Computed values

Formula & Symmetry & Case & Method & Remark & Result \\
\hline
gaseous W(CO)(PH3) & - & name: carbonyl(phosphine)tungsten & ωB97X-D3(BJ) & - & Hirshfeld charge on the W atom 0.17 e; Hirshfeld charge on the carbonyl ligand -0.31 e; Hirshfeld charge on the phosphine ligand 0.14 e; Hirshfeld spin population on the W atom 1.92; Hirshfeld spin population on the carbonyl ligand -0.03; Hirshfeld spin population on the phosphine ligand 0.11 \\
calcium–osmium neutral-atom pair in isolation & - & collision: head-on, energy: CM frame, electronic state: lowest found & scalar-relativistic CCSD(T) & not checked against measurements; lacks spin-orbit coupling, which matters here; less sure, as one determinant describes the pair poorly & distance of closest approach (at 1 eV) 1.926 Å \\
ZrO2(-111) (monoclinic, hydroxylated, bridging OH at 4.5 nm⁻²) & - & surface Zr atom (bonded to 7 O, and to O of the adsorbate; 1.2 Å below the adsorbate-free surface's top heavy atom) beside the adsorbed product of the step OH* + MeSO3H → O3SMe* + H2O, adsorbate coverage of 0.75 per nm² & PBEsol ΔSCF on r²SCAN+rVV10 geometries & its lab check passed, but had no case like this; the product may have lower forms; less sure for a transition metal in a compound & core-level Zr 3d5/2 binding-energy shift (relative to the substrate's own line) 0.44 eV \\
an isolated pair of neutral P and Sc atoms & - & lowest electronic state found, relative to the separate atoms & scalar-relativistic LDA & not checked against measurements & interaction energy (0.45 Å apart) 955.7 eV; interaction energy (0.5 Å apart) 713.7 eV; interaction energy (0.6 Å apart) 429.5 eV; interaction energy (0.7 Å apart) 279.5 eV; interaction energy (0.8 Å apart) 184.3 eV; interaction energy (0.9 Å apart) 116.0 eV \\
low-density a-InGaZnO4 model with ρ = 5.53 g·cm⁻³ & - & In atom (bonded to 5 O; to 6 O without the defect; 2.64 Å from the defect) at an O vacancy (charge +2; the missing O was bonded to 3 In and 1 Ga; nearest metals Ga at 2.1 Å, In at 2.3 Å, In at 2.6 Å, In at 2.6 Å and Ga at 3.3 Å) & HSE06 on r²SCAN geometries & such values missed their lab check, which had only other elements; a learned potential made the glass; includes a lasting rearrangement of the glass & quadrupole coupling C_Q of ¹¹⁵In 454 MHz \\
amorphous SiO2 with 4.1 OH/nm² & - & band of the bend of OH bonded to Si (mixed with the Si-O stretch of OH bonded to Si; one mode per cell) at the reacting site before the step O-H* + (O)2HfCl2* → (O)3HfCl* + HCl (earlier: HfCl4 binds at O-H and loses Cl as HCl, then the grafted group loses Cl as HCl to another O-H), cell area 1.5 nm² & DFT (PBEsol) & not checked against measurements; one small patch, and a learned potential made the glass & infrared intensity (per cell, field normal to the surface) 22 km/mol \\
dissociation of adsorbed MoOCl2 into adsorbed MoCl2 and O on Mo(111) & - & - & rev-vdW-DF2 & this method puts whole depositions too far uphill & reaction energy (each species adsorbed separately) 0.01 eV \\
aqueous [Co(C2F3O2)(H2O)5]⁺ & - & octahedral, quartet, ligand bound by 1 carboxyl O; ligand, in any protonation state: trifluoroacetate & ωB97M-V/SMD//B3LYP-D4 with no outer waters & - & HOMO energy -10.355 eV; LUMO energy (may be a diffuse state) 0.433 eV; continuum solvation energy -395.3 kJ/mol; dipole moment (about the center of mass) 23.10 D \\
vacancy-compensated Ca-doped Pca2₁ Hf0.5Zr0.5O2, Ca on 3.12% of cation sites and vacancies on 1.56% of O sites & - & film constrained in plane to the (111) net of the polar phase, biaxially strained by +1%, own lowest-energy orientation, alloy modeled by one Zr16Hf15CaO63 SQS & r2SCAN meta-GGA & not checked against measurements & energy relative to the polar Pca21 film 0.0 meV per formula unit \\
Mn segregant at the Σ11 (113)[1-10] STGB in fcc Rh & - & area per solute atom of 0.84 nm² & r2SCAN meta-GGA & this method missed its lab check & segregation energy from a substitutional site in bulk Rh (negative if bound) (most stable site) -0.08 eV \\
gas-phase reaction [Be(OH)2]2 → 2 Be(OH)2 & - & - & a collision-limit estimate on CCSD(T)//PBE0-D3(BJ) & not checked against measurements & log10 of an upper bound on the high-pressure rate constant in s⁻¹ (200 °C) -5.2; log10 of an upper bound on the high-pressure rate constant in s⁻¹ (300 °C) -0.9; log10 of an upper bound on the high-pressure rate constant in s⁻¹ (400 °C) 2.0 \\
bare Ru(0001) & - & reaction Ru(dmbd)(CO)3 → Ru(dmbd)(CO)3* (between the inhibitors; Ru(dmbd)(CO)3 = tricarbonyl(2,3-dimethylbutadiene)ruthenium) at a full inhibitor layer of acetylacetone (enol) (bound by Hacac → C5H7O2* + ½ H2; 2.5 per nm²), less one molecule per cell,, 1.57 nm² cell, gas at 10 Pa & transition-state theory on rev-vdW-DF2//r²SCAN+rVV10 & not checked against measurements; from a constrained structure, not a true saddle; other bonds change too; the top may be a constrained point on the way into the layer; with estimated vibrations & log10 of the net rate per site in s⁻¹, ignoring competing reactions (150 °C) -0.8; log10 of the net rate per site in s⁻¹, ignoring competing reactions (250 °C) -1.1; log10 of the net rate per site in s⁻¹, ignoring competing reactions (350 °C) -1.3 \\
bare β-Si3N4(0001) & - & surface Si atom (bonded to 3 N; 0.5 Å below the surface's top heavy atom; one of 9 alike) & r²SCAN on r²SCAN+rVV10 geometries & the surface is metastable, as it has a lower form & Bader charge of Si (ground state) 2.91 e \\
HfF4(100) with one added HfF4 unit & - & ligand transfer F* + Hhfac → hfac* + HF, which hands hfac to the added Hf atom (originally bonded to 6 F), 1.52 nm² surface cell & ωB97M-V//r²SCAN+rVV10 & not checked against measurements & adsorption energy before reaction (negative if bound) -1.26 eV; reaction energy (from the separated reactants to the adsorbed products, before desorption) -0.83 eV; reaction energy (from the separated reactants to the separated products, in the surface's lowest form found) -0.72 eV \\
Ta & Im-3m, no. 229 & randomly distributed H interstitials, c = 3.0/100 per lattice site, no phonons, direction-averaged & LDA + Kubo-Greenwood on PBEsol geometries & not checked against measurements & residual resistivity 2.2 μΩ cm; residual resistivity per defect concentration 0.73 μΩ cm per % of sites \\
amorphous HfO2 with 6.7 OH/nm² & - & reaction O-H* + Hf(NMe2)4 → O-Hf(NMe2)3* + HNMe2 (Hf(NMe2)4 = tetrakis(dimethylamido)hafnium) at a full inhibitor layer of trichloro(propyl)silane (bound by Si(nPr)Cl3 + H* → SiC3H7Cl2* + HCl; 2.5 per nm²), less one molecule per cell,, 1.19 nm² supercell & rev-vdW-DF2//r²SCAN+rVV10 & not checked against measurements; a surface atom is drawn up, over an unknown barrier; from a constrained structure, not a true saddle; one patch of a glass that a learned potential made; the top may be a constrained point on the way into the layer & transition-state energy (relative to the separated reactants) 0.29 eV; activation barrier (from the adsorbed state) 1.11 eV; shift of the transition-state energy by the inhibitor (inhibited less uninhibited surface, each at its best site) 1.96 eV \\